DFT results

gas-phase oxidative addition of CH4 at Ir(hfac)(CO) to form IrH(hfac)(CH3)(CO), hfac: hexafluoroacetylacetonate by PW6B95-D3(BJ)//ωB97X-D3(BJ) (remark: the same calculation in ωB97M-V missed its lab check on activation energies) -> H(TS) − ΣH(isolated starting reactants) at 298 K for step 2 of 2 on the singlet path -85.3 kJ/mol